Q: What does PBEsol give for Mg₄Ca₃ (space group P6₃/m, hexagonal)?
A: The density of states within about 0.4 eV of the Fermi energy is 0.815 states/eV per atom.

Task: estimate the PBEsol result for the Ta_Hf defect in TiZr₃Hf₂N₆ (space group C2/m, monoclinic) (1 of 6 replaced).
Answer: density of states within about 0.4 eV of the Fermi energy 0.364 states/eV per atom

Q: What does HISS give for V2ZrCrN4 (space group Pmmm)?
A: The density of states within about 0.4 eV of the Fermi energy is 0.107 states/eV per atom, the spin polarisation near the Fermi level is -33.50 %, the highest Γ-point phonon frequency of the simulation cell is 692.5 cm⁻¹ and the maximum local spin moment is 2.610 Bohr magnetons.

Q: What does r2SCAN give for the neutral Rh_Y defect (site 1 of 2) in Zn₂RhIr₂Y₃Mg (space group Amm2, orthorhombic) (supercell size: 36 atoms)?
A: The density of states within about 0.4 eV of the Fermi energy is 0.441 states/eV per atom.

Task: estimate the r2SCAN result for CoNb₂Si₂ (space group C2/m, monoclinic).
Answer: density of states within about 0.4 eV of the Fermi energy 0.523 states/eV per atom

Q: What does r2SCAN give for the Ag_Rh defect in Pt₂RhFe₅ (space group I4/mmm, tetragonal) (1 of 4 replaced) (remark: doubtful: it relaxed to a cell whose proportions differ from the given one's by over 8%)?
A: The density of states within about 0.4 eV of the Fermi energy is 0.711 states/eV per atom, the spin polarisation near the Fermi level is -67.23 %, the M_tot per cell is 67.63 Bohr magnetons and the maximum local spin moment is 3.248 Bohr magnetons.

Task: estimate the AM05 result for Co₃Rh₃W₂ (space group P6̄m2, hexagonal).
Answer: density of states within about 0.4 eV of the Fermi energy 0.817 states/eV per atom, spin polarisation near the Fermi level -5.03 % and maximum local spin moment 0.535 Bohr magnetons

Task: estimate the r2SCAN+SOC result for the neutral V_Sr defect in BiAuSr₂ (space group P4/mmm, tetragonal) (supercell size: 32 atoms).
Answer: density of states within about 0.4 eV of the Fermi energy 0.356 states/eV per atom

Q: What does PBEsol give for Sr2Au4Zn3Ga (space group C222)?
A: The density of states within about 0.4 eV of the Fermi energy is 0.423 states/eV per atom.

Task: estimate the SG4 result for AlNi₂Nb (space group P4/mmm, tetragonal).
Answer: density of states within about 0.4 eV of the Fermi energy 0.684 states/eV per atom

Task: estimate the r2SCAN result for the neutral V_Ge defect (site 1 of 2) in Sn₅C₃Ge₂ (space group P3m1, trigonal) (supercell size: 30 atoms).
Answer: density of states within about 0.4 eV of the Fermi energy 0.149 states/eV per atom

Q: What does LDA give for Mg₂₄B₄₇C (space group R32, rhombohedral)?
A: The density of states within about 0.4 eV of the Fermi energy is 0.217 states/eV per atom.

Q: What does r2SCAN+SOC give for SnPtHf₆ (space group Pm3̄, cubic)?
A: The density of states within about 0.4 eV of the Fermi energy is 0.885 states/eV per atom.

Task: estimate the rVV10 result for SiTe (space group P3̄m1, trigonal).
Answer: density of states within about 0.4 eV of the Fermi energy 0.228 states/eV per atom

Task: estimate the r2SCAN+rVV10 result for IrMgP (space group P2₁/c, monoclinic).
Answer: density of states within about 0.4 eV of the Fermi energy 0.194 states/eV per atom

Q: What does r2SCAN give for the Au_Co defect in CuCo₂Si₂ (space group P4/mbm, tetragonal) (1 of 12 replaced)?
A: The density of states within about 0.4 eV of the Fermi energy is 0.319 states/eV per atom.

Task: estimate the MS-PBEl result for a neutral Zr-on-Pd antisite in ZrPdIn5 (space group P4/mmm) (28-atom cell).
Answer: density of states within about 0.4 eV of the Fermi energy 0.477 states/eV per atom

Q: What does PBEsol give for GaTi₂Ge₃ (space group Pm, monoclinic)?
A: The density of states within about 0.4 eV of the Fermi energy is 0.344 states/eV per atom.

Task: estimate the vdW-DF-cx result for the Cl_O defect in AlSr₃O (space group Pm3̄m, cubic) (1 of 8 replaced).
Answer: density of states within about 0.4 eV of the Fermi energy 0.635 states/eV per atom

Task: estimate the HSE06 result for the neutral V_Al defect (next to 6 Al and 8 Sc) in Al₃IrSc₄ (space group Pmmm, orthorhombic) (supercell size: 32 atoms).
Answer: density of states within about 0.4 eV of the Fermi energy 0.326 states/eV per atom

Q: What does BEEF-vdW give for Li substituting for Fe (8-fold site) in Fe5Si3 (space group P63/mcm) (10% Li)?
A: The density of states within about 0.4 eV of the Fermi energy is 0.764 states/eV per atom, the spin polarisation near the Fermi level is -27.42 %, the M_tot per cell is 11.61 Bohr magnetons and the maximum local spin moment is 1.610 Bohr magnetons.

Task: estimate the AM05 result for hexagonal InNi₃.
Answer: density of states within about 0.4 eV of the Fermi energy 1.193 states/eV per atom, spin polarisation near the Fermi level -20.71 % and maximum local spin moment 0.185 Bohr magnetons

Task: estimate the r2SCAN result for ZnCuY₂As₂O₂ (space group P4̄m2, tetragonal).
Answer: density of states within about 0.4 eV of the Fermi energy 0.201 states/eV per atom

Task: estimate the r2SCAN result for Ca substituting for Li in LiIrF6 (space group R-3) (1 in 4) (remark: doubtful: the run may have ended in a false, metastable or unconverged electronic or spin state).
Answer: density of states within about 0.4 eV of the Fermi energy 0.341 states/eV per atom and spin polarisation near the Fermi level -98.04 %

Q: What does r2SCAN+D3(BJ)-ATM give for Al substituting for Zn in Y2Rh2Zn (space group Immm) (25% Al)?
A: The density of states within about 0.4 eV of the Fermi energy is 0.484 states/eV per atom.

Q: What does HSEsol give for Zr6AlGa2N3 (space group C2/m)?
A: The density of states within about 0.4 eV of the Fermi energy is 0.297 states/eV per atom and the excess enthalpy over a mechanical mixture of R3̄m Zr₂GaN and R3̄m Zr₂AlN is 3.377 meV/atom.

Task: estimate the r2SCAN+SOC result for the neutral V_Ba defect in Ir₂CaBaN₂ (space group P4̄m2, tetragonal) (supercell size: 24 atoms) (remark: doubtful).
Answer: density of states within about 0.4 eV of the Fermi energy 0.429 states/eV per atom

Task: estimate the HSE06 result for the Li_Cu defect (next to 2 Al, 6 Cu, 2 Nb and 2 Ta) in Al₃Cu₃NbTa (space group P4mm, tetragonal) (1 of 12 replaced).
Answer: density of states within about 0.4 eV of the Fermi energy 0.408 states/eV per atom

Q: What does rVV10 give for Sn substituting for Nb in AuNbS3 (space group P21/m) (1 in 6)?
A: The density of states within about 0.4 eV of the Fermi energy is 0.323 states/eV per atom.

Task: estimate the optB86b-vdW result for PdPt₃Se₈ (space group R3̄m, rhombohedral).
Answer: density of states within about 0.4 eV of the Fermi energy 0.184 states/eV per atom

Task: estimate the r2SCAN result for a neutral Pt-on-Ca antisite in Ca2Pt3Cu (space group R-3m) (24-atom cell).
Answer: density of states within about 0.4 eV of the Fermi energy 0.418 states/eV per atom

Task: estimate the HSE06 result for the neutral V_Ca defect in CuCa₂N₂ (space group I4/mmm, tetragonal) (supercell size: 25 atoms).
Answer: density of states within about 0.4 eV of the Fermi energy 0.458 states/eV per atom